Simulation summary

| Compound | Space group | Method | Result |
|---|---|---|---|
| PbGa2O4 | Ama2 | BSE on r2SCAN | linear dichroism in O K-edge XAS 1.78 Mb; BSE core-exciton binding energy of the first O K-edge peak 0.1 eV |
| Bi4 Cs3 Tl7 | Immm | r2SCAN+rVV10 | shear modulus G 8 GPa; E 20 GPa |